Computed values

Crystal, Symmetry, Case, Method, Remark, Result
PtRhY, Imma, -, DFT (PBEsol), -, polycrystalline longitudinal sound velocity 4.823 km s⁻¹; transverse sound velocity v_t of the polycrystalline aggregate 2.517 km s⁻¹; Debye characteristic temperature from elastic data 321.7 K
Sn4Cu2Ag, R-3m, -, rVV10, doubtful, electronic DOS in a window of about ±0.2 eV centered on the Fermi energy 0.432 states/eV per atom
PbSrNa2Cl6, R3, sheared by +2.25% between the [11-20] and [1-100] axes, r2SCAN meta-GGA, without LO-TO splitting, highest optical phonon frequency at Γ 220 cm⁻¹
VTaGe, Fmmm, -, r2SCAN meta-GGA, -, λ_e-ph 0.925; electronic mean free path at T = 300 K 1.778 nm